Computed values

## α-Al$_{2}$O$_{3}$, Si–H defect pair ($\mathrm{Si_{Al}}$–$\mathrm{H_{i}}$), overall spin moment 1 μB when the defect charge is +1, 0 μB when it is 0, metastable arrangement when it is +1
DD-r2SCAN results
remark: one charge is never the lowest (negative U)
mass-weighted displacement ΔQ between the charge states (+1/0): 1.78 amu^½ Å
largest displacement of an atom between the charge states (+1/0): 0.46 Å

## the aqueous cleavage of the Si-O bond of SiF3-OSi(OH)3 (a cluster model of SiO2) by OH⁻, no further explicit waters, etchant at 1 mol/L, associative path
DLPNO-CCSD(T)/CBS//B3LYP-D4 plus ωB97M-V/SMD solvation results
remark: this method missed its lab check; with so few waters the barrier may be far off
Gibbs energy barrier at 25 °C (largest rise from the reactants or any minimum reached first): 84.9 kJ/mol
log10 of the Eyring rate per bond in s⁻¹ (25 °C, 1 mol/L of etchant): -2.1

## bare Si(001) slab with the (2×1) reconstruction, band of the Si-H stretch of SiH3 bonded to C (the lower in wavenumber of 2 such; 2 modes per cell) at the reacting site after the step SiH4(g) → SiH3* + H* (at the two atoms of one dimer (bare Si and bare C)), computational cell 2.4 nm² in area
GGA-PBEsol results
remark: not checked against measurements; another conformer than in r2SCAN+rVV10; the product may have lower forms
infrared intensity (per cell, field normal to the surface): 1.2 km/mol

## EtSH adsorbed on fluorinated anatase TiO2(001), with 4.7 terminal F per nm², non-dissociative adsorption, θ = 0.78 nm⁻²
HSE06-D3//r2SCAN+rVV10 results
remark: not checked against measurements; the real surface's reconstruction is left out
adsorption energy (negative if bound): -0.85 eV

## AuAl2 (Fm-3m), Mg migration by the vacancy mechanism, on Al's site, paired with a vacancy of Al, rich limits set by the pure elements or spontaneous vacancies, ignoring other compounds
r²SCAN results
remark: this method missed its lab check; diffusion in real samples may be far faster
activation energy of diffusion with equilibrium vacancies (Au-rich): 2.24 eV
activation energy of diffusion with equilibrium vacancies (Al-rich): 2.96 eV

## bond scission in SiFN(CH$_{3}$)$_{2}$* yielding SiN(CH$_{3}$)$_{2}$* + F* on Si-terminated HfSi(210) (axes chosen so that b < c < a)
optB88-vdW//rev-vdW-DF2 results
remark: not checked against measurements
reaction energy (each species adsorbed separately): -0.18 eV

## monoclinic HfO$_{2}$, In–Ta defect pair (InHf–TaHf), charge -1, spin 1/2, about C1 symmetry, nucleus: O with 3 Hf at 2.12 to 2.27 Å and 1 Ta at 2.18 Å, 2.18 Å from the atom with the most spin
HSE results
isotropic ¹⁷O hyperfine coupling a: 0.95 MHz
axial ¹⁷O hyperfine coupling b (A∥ = a + 2b): -3.34 MHz
quadrupole coupling eQVzz/h of ¹⁷O: 1.18 MHz
field-gradient asymmetry η: 0.77
net spin on the atom (in its Voronoi cell): 0.035 electrons
net p spin on the atom (in its PAW sphere): 0.006 electrons

## H$_{3}$PO$_{4}$-mediated Si–O bond scission in aqueous SiF$_{3}$-OHf(OH)$_{3}$ (a molecular model of hafnium silicate), associative pathway, 3 additional explicit waters, etchant concentration 1 mol/L
r2SCAN-D4/SMD//B3LYP-D4 results
remark: this method missed its lab check; includes the metal's uptake of water; the metal may hold too few waters; forms with a further bridge, which can be much lower, were left out
Gibbs energy of the product complex relative to the separated reactants (25 °C): -36.3 kJ/mol

## the reaction Si2H6* + F* → SiH3SiH2* + HF* on Si-terminated tetragonal MoSi2(112) precovered with 14.5 F per nm², 1.24 nm² cell
rev-vdW-DF2 results
remark: this method missed its lab check on clean surfaces' barriers; the surface itself rearranges; the layer rearranges into a lower form than its reference; the layer has a lower arrangement that the search missed; the barrier may be too high, as the path starts above the reactants' lowest state; the layer rearranges into a higher form than its reference, and a lower one may exist; may include a further rebuilding of the surface
activation barrier from the separately adsorbed reactants: 2.80 eV

## β-Ga$_{2}$O$_{3}$ (#12), S-for-O substitution (SO), threefold O site, two Ga_oct neighbors, charge +2, off-center S, free-carrier scattering neglected, 1e20 cm⁻³ defects, directional average
HSE06 (partly with r2SCAN force constants) + T-matrix and Boltzmann transport results
remark: the same calculation in r2SCAN missed its lab check on dopants that give free carriers; the defect's scattering is probably a little low
lattice thermal conductivity at 300 K (with only the defect's force-constant change): 13.2 W/(m K)

## α-cristobalite SiO$_{2}$(101) surface with 4.9 single silanol groups per nm², C atom (in C8H24N4O3Ta; bonded to 3 H and N; one of 7 alike) of the adsorbed product of the step O-Ta(NMe2)4* + O3 → O-Ta(NMe2)3(NMeCH2-OOOH)* (earlier: Ta(NMe2)5 binds at O-H and loses NMe2 as HNMe2), coverage 0.61 × 10¹⁴ cm⁻²
r2SCAN ΔSCF on r2SCAN+rVV10 geometries results
remark: its lab check passed, but had no case like this; the product may have lower forms
core-level C 1s binding energy (from the vacuum level of the adsorbate-free surface, calibrated to one measured line): 291.05 eV

## bare tetragonal SrTiO3(001), TiO2-ended, ordered monolayer of the phosphonic acid C6H7O3P (R-PO(OH)2 → RPO3H* + H*, R = phenyl, H* on a surface anion), 2.2 molecules per nm², 2 per cell
r2SCAN+rVV10 on rev-vdW-DF2 geometries results
remark: not checked against measurements
reaction energy per molecule (from the uncoated surface and the gas, negative if favourable): -3.65 eV

## amorphous In-Zn-O with In:Zn = 1:1, O atom (bonded to 3 In; 2.53 Å from the defect) at an O vacancy (charge +2; the missing O was bonded to 2 In and 2 Zn; nearest metals Zn at 2.1 Å, Zn at 2.2 Å, In at 2.3 Å, In at 2.8 Å and In at 3.3 Å)
LAK on r2SCAN geometries results
remark: such values missed their lab check; a learned potential made the glass
quadrupole coupling C_Q of ¹⁷O: 3.78 MHz

## hydrolysis of the Ga–N bond in the GaN cluster model GaCl$_{2}$(H$_{2}$O)-NHGa(OH)$_{2}$(H$_{2}$O) by H2O in aqueous solution, model with 3 extra explicit waters, bond hydrolysis in pure water
PBE0-D3(BJ)/SMD//B3LYP-D4 results
remark: this method missed its lab check; includes the metal's uptake of water; the metal may hold too few waters; forms with a further bridge, which can be much lower, were left out
Gibbs energy of the reactant complex relative to the separated reactants (25 °C): -4.0 kJ/mol
Gibbs energy of the transition state relative to the separated reactants (Ga-N breaks, 25 °C): 49.3 kJ/mol
Gibbs energy of the product complex relative to the separated reactants (25 °C): -28.7 kJ/mol

## amorphous In-Ga oxide (In:Ga = 1:2), Ga atom (neighbours O at 1.79, 1.82 and 1.91 Å; nearest metal Ga at 2.91 Å; 1.79 Å from the defect) with the most spin in its sphere at an O vacancy (charge +1; the missing O was bonded to 3 Ga; nearest metals Ga at 1.6 Å, Ga at 1.8 Å, Ga at 2.1 Å, In at 3.1 Å and Ga at 3.6 Å)
r²SCAN results
remark: not checked against measurements; a learned potential made the glass; it may ionize in a larger cell; this method's Ga and In couplings were 30 to 70% too small in two measured radicals; the isotropic part lacks core polarization; this form is never the stable one in HSE06
isotropic ⁶⁹Ga hyperfine coupling: 799 MHz
principal ⁶⁹Ga hyperfine value (smallest in size): 757 MHz
principal ⁶⁹Ga hyperfine value (middle in size): 759 MHz
principal ⁶⁹Ga hyperfine value (largest in size): 881 MHz

## gaseous Zr(vinyl)(NMe2)3, name: tris(dimethylamido)(vinyl)zirconium
r2SCAN-D4//ωB97X-D3(BJ) results
remark: not checked against measurements
vertical ionization energy: 7.01 eV
adiabatic ionization energy (the cation is rearranged): 6.67 eV